Calculated properties

| formula | symmetry | case | theory | remark | formation enthalpy [eV/atom] | lab value |
|---|---|---|---|---|---|---|
| Cd1 Rh1 Si2 | #129 | - | GGA-PBEsol | - | -0.30 | - |
| Si2 W1 Zr2 | #127 | - | vdW-DF | - | -0.63 | - |
| LaPtSbO6 | P-31c | - | r2SCAN+rVV10 | doubtful: it includes the strain energy of another functional's geometry | -2.06 | - |
| C6H10Cl4N4Sn | #2 | - | MACE-MPA-0 (machine-learned potential) | doubtful: it includes the strain energy of another functional's geometry | -0.27 | - |
| AuRuNiSi3 | Pm | - | MACE-MPA-0 (machine-learned potential) | - | -0.28 | - |
| Co3 Ni5 | #119 | - | DFT-LDA | doubtful: it includes the strain energy of another functional's geometry | 0.01 | - |
| Cd2Pb3S3Se2 | Imm2 | - | SCAN | doubtful: it includes the strain energy of another functional's geometry | -0.49 | - |
| N4 Nb1 Zr4 | #87 | - | GGA-PBEsol | - | -1.72 | - |
| Ca1 H1 P1 Zn1 | #166 | - | AM05 | doubtful: it includes the strain energy of another functional's geometry | -0.69 | - |
| Mo1 S4 Se4 Sn3 | #156 | - | DFT-LDA | doubtful: it includes the strain energy of another functional's geometry | -0.38 | - |
| Ge1 Ir1 Sr2 | #160 | - | TM | - | -0.42 | - |
| Au3 Ta5 | #123 | - | rev-vdW-DF2 | - | -0.09 | - |
| C1 Cr1 N5 Nb1 W4 | #6 | - | GGA-PBEsol | - | -0.55 | - |
| B1 Hf4 N3 | #221 | - | vdW-DF3-opt1 | - | -1.75 | - |
| C2 Hf2 N1 W1 | #44 | - | r²SCAN | - | -0.95 | - |
| Fe1 Na6 S4 | #186 | - | GGA-PBEsol | - | -0.92 | - |
| Ag7 Si2 | #164 | - | BEEF-vdW | - | 0.21 | - |
| As1 Bi1 Cs3 K2 Rb1 | #156 | - | GGA-PBEsol | - | -0.34 | - |
| C21H12OS2 | P2/c | - | rVV10 | - | -0.07 | - |
| N5 Sn4 | #12 | - | HSE | - | 0.55 | - |
| Cu9InSn2 | P-6m2 | - | DFT-LDA | doubtful: it includes the strain energy of another functional's geometry | 0.30 | - |
| rock-salt HgS | - | - | GGA-PBEsol | - | -0.05 | HgS (P3121): formation enthalpy -58.2 kJ/mol (298 K, red form) |
| CuGeF6 | P-1 | - | r²SCAN | - | -2.34 | - |
| Lu3 O1 | #182 | - | HSE | - | -1.39 | - |
| C1 I2 O1 S1 | #14 | - | vdW-DF2 | - | -0.47 | - |
| Ba1 O3 Rh1 | #194 | - | MS-B86bl | doubtful: it includes the strain energy of another functional's geometry | -1.59 | - |
| Hf2 S6 Sn1 | #164 | - | r²SCAN | doubtful: it includes the strain energy of another functional's geometry | -1.39 | - |
| Pt2 S10 V1 Zr2 | #164 | - | DFT-LDA | doubtful: it includes the strain energy of another functional's geometry | -1.11 | - |
| Al6 Ni1 Pt1 Ti4 | #44 | - | MACE-MPA-0 (machine-learned potential) | - | -0.54 | - |
| Mg6Zr3Sc5 | Amm2 | Amm2 order with 50% unlike pairs | r²SCAN | - | -0.06 | - |
| Lu1 O1 P1 Zn1 | #166 | - | r²SCAN | - | -2.04 | - |
| Nb2 O6 Sc1 | #2 | - | optB88-vdW | doubtful: it includes the strain energy of another functional's geometry | -3.20 | - |